compound; symmetry; system; method; remark; result
Zr3N4 (100) surface; #62; -; the study of adsorption in HSE06 (starting from r2SCAN's structures); -; adsorption energy of CO by HSE06 -1.67 eV
Ag2Ga2Te3Se; C2; (101) surface; the study of adsorption in HSE06 (starting from r2SCAN+rVV10's structures); -; adsorption energy of CO by HSE06 -0.17 eV
wurtzite BAs (10-10) surface; #186; slab: large; the study of adsorption in HSE06 (starting from r2SCAN's structures); -; adsorption energy of CO by HSE06 -1.19 eV
Zn2BeTe3 (100) surface; #36; -; the study of adsorption in HSE06 (starting from r2SCAN+rVV10's structures); -; adsorption energy of CO by HSE06 -0.18 eV
LaNdCu2O2Se2 (112) surface; #51; slab: large; the study of adsorption in HSE06 (starting from r2SCAN's structures); -; adsorption energy of CO by HSE06 -0.45 eV
CuGaGeTe4 (001) surface; #82; slab: large; the study of adsorption in HSE06 (starting from r2SCAN+rVV10's structures); -; adsorption energy of CO by HSE06 -0.01 eV
Ni5OF8 (10-3) surface; #2; slab: large; the study of adsorption in HSE06 (starting from r2SCAN's structures); -; adsorption energy of CO by HSE06 -0.77 eV
LiMg14Ni4TcO20; P21/m; (001) surface; the study of adsorption in HSE06 (starting from r2SCAN's structures); -; "adsorption energy of CO by HSE06 -1.19 eV; adsorption energy of H2O by HSE06 -0.55 eV; adsorption energy of CO less that of H2O by HSE06 -0.64 eV"
Nb3Sn2C2 (0001) surface; #166; -; the study of adsorption in HSE06 (starting from r2SCAN's structures); -; adsorption energy of CO by HSE06 -0.02 eV
Sr4HfTi2O10; Cmcm; (010) surface; the study of adsorption in HSE06 (starting from r2SCAN's structures); -; adsorption energy of CO by HSE06 -0.80 eV
LuCuMg2W4O16 (010) surface; #13; slab: large; the study of adsorption in HSE06 (starting from r2SCAN's structures); -; adsorption energy of CO by HSE06 -0.25 eV
PSeBr (10-1) surface; #14; -; the study of adsorption in HSE06 (starting from r2SCAN+rVV10's structures); -; adsorption energy of CO by HSE06 -0.01 eV
K8Sc9Zr18O18N18 (001) surface; #8; -; the study of adsorption in HSE06 (starting from r2SCAN's structures); -; adsorption energy of CO by HSE06 -0.21 eV
HgAl2S4; Pc; (010) surface; the study of adsorption in HSE06 (starting from r2SCAN+rVV10's structures); -; adsorption energy of CO by HSE06 -0.57 eV
Y4Pt9Al24 (100) surface; #38; -; the study of adsorption in HSE06 (starting from r2SCAN's structures); on one of two sides that nearly tie; adsorption energy of CO by HSE06 -0.67 eV
LiCuZnGeS4 (110) surface; #82; -; the study of adsorption in HSE06 (starting from r2SCAN's structures); -; adsorption energy of CO by HSE06 -0.64 eV
Sm2YAu3Sb4; I-42d; (110) surface; the study of adsorption in HSE06 (starting from r2SCAN's structures); -; adsorption energy of CO by HSE06 -0.61 eV
vysotskite (PdS); P42/m; (121) surface, slab: large; the study of adsorption in HSE06 (starting from r2SCAN's structures); -; adsorption energy of CO by HSE06 -1.24 eV
LuSbSe3 (110) surface; #15; slab: large; the study of adsorption in HSE06 (starting from r2SCAN+rVV10's structures); -; adsorption energy of CO by HSE06 -0.41 eV
Ba3Ta2VO9; P-3m1; (01-12) surface, slab: large; the study of adsorption in HSE06 (starting from r2SCAN's structures); -; adsorption energy of CO by HSE06 -0.89 eV
CsTbMnS3 (010) surface; #63; -; the study of adsorption in HSE06 (starting from r2SCAN+rVV10's structures); -; adsorption energy of CO by HSE06 -0.11 eV
MgFeSi2N4 (010) surface; #7; slab: large; the study of adsorption in HSE06 (starting from r2SCAN's structures); -; adsorption energy of CO by HSE06 -0.73 eV
LiSc2PSe2 (0001) surface; #164; slab: large; the study of adsorption in HSE06 (starting from r2SCAN+rVV10's structures); -; adsorption energy of CO by HSE06 -0.24 eV
SbSe2 (31-2) surface; #12; -; the study of adsorption in HSE06 (starting from r2SCAN+rVV10's structures); -; adsorption energy of CO by HSE06 -0.06 eV
WFeGe (110) surface; #216; slab: large; the study of adsorption in HSE06 (starting from r2SCAN+rVV10's structures); -; adsorption energy of CO by HSE06 -2.77 eV
Ag2MoO4 (001) surface; #58; -; the study of adsorption in HSE06 (starting from r2SCAN+rVV10's structures); -; adsorption energy of CO by HSE06 -0.42 eV
Zn3TeS2 (010) surface; #9; -; the study of adsorption in HSE06 (starting from r2SCAN's structures); -; adsorption energy of CO by HSE06 -0.20 eV
Ca2BeZn3P4; P-3m1; (02-21) surface; the study of adsorption in HSE06 (starting from r2SCAN's structures); -; adsorption energy of CO by HSE06 -0.45 eV
HfTaGaB3; Cmcm; (010) surface; the study of adsorption in HSE06 (starting from r2SCAN's structures); -; adsorption energy of CO by HSE06 -0.46 eV
TaVO5 (100) surface; #62; slab: large; the study of adsorption in HSE06 (starting from r2SCAN+rVV10's structures); -; adsorption energy of CO by HSE06 -0.39 eV
kesterite Cu2ZnSiS4; I-4; (110) surface, slab: large; the study of adsorption in HSE06 (starting from r2SCAN's structures); -; adsorption energy of CO by HSE06 -0.68 eV
AgZn2AlS4 (102) surface; #121; slab: large; the study of adsorption in HSE06 (starting from r2SCAN's structures); -; adsorption energy of CO by HSE06 -0.50 eV